Simulation summary

TiC on 1.8 nm HfO2 and 0.7 nm SiO2, contact plane with 4 Hf by our DFT code (PBE) => threshold voltage -0.566 V, channel charge 21.0 10¹²/cm², effective work function 3.64 eV, work of separation 3.56 J/m²
MoC–HfO2–SiO2 trilayer (HfO2 thickness 1.8 nm, SiO2 thickness 0.4 nm, cap-plane La count 1, O-plane N count 3) by VASP (PBE) => threshold voltage 0.618 V, log10 of the gate leakage -3.86 A/cm², effective work function 4.81 eV
HfN/HfO2(2.6 nm)/SiO2(0.4 nm) MOS structure whose oxygen plane contains 3 N by our DFT code (PBE) => threshold voltage -0.408 V, log10 of the gate leakage -2.40 A/cm², effective work function 3.79 eV, work of separation 7.95 J/m²
NbN on 1.8 nm HfO2 and 1 nm SiO2, cap plane with 1 Sc, oxygen plane with 3 N, second plane with 2 vacant by our DFT code (r2SCAN) => threshold voltage -0.0245 V, log10 of the gate leakage -4.23 A/cm², effective work function 4.20 eV
TaC on a 2.75 nm/0.5 nm HfO2/SiO2 gate dielectric (3 O-plane N, 4 contact-plane Ru) by VASP (PBE) => threshold voltage 0.560 V, log10 of the gate leakage -8.69 A/cm², channel charge 1.92 10¹²/cm², effective work function 4.77 eV
TiN/HfO2(2.3 nm)/SiO2(0.5 nm) MOS structure whose oxygen plane contains 3 N by drift-diffusion with the PBEsol/HSE06 barrier => threshold voltage -0.0359 V
ZrN on 1.8 nm HfO2 and 0.7 nm SiO2, oxygen plane with 3 N, contact plane with 4 Hf, second plane with 2 C by drift-diffusion with the PBEsol barrier (HSE06 oxide band edges) => threshold voltage -0.305 V
WC/HfO2(2.6 nm)/SiO2(0.5 nm) MOS structure whose oxygen plane contains 2 C by VASP (PBE) => threshold voltage 0.306 V, log10 of the gate leakage -6.42 A/cm², channel charge 6.09 10¹²/cm², effective work function 4.51 eV
SiO2(0.4 nm)/HfO2(2.15 nm)/NbC heterostructure having 1 Al and 2 Zr in its capping plane, 3 atom(s) missing from its oxygen plane, 4 missing from its contact plane and 2 N incorporated in its second plane by drift-diffusion with the PBEsol/HSE06 barrier => threshold voltage 0.629 V, channel charge 1.38 10¹²/cm²